DFT results

Formula, Space group, Functional, Mean distance from the In site to its 6 nearest neighbours [Å]
ordered Sc0.75In0.25N, C2/m, r2SCAN, 2.323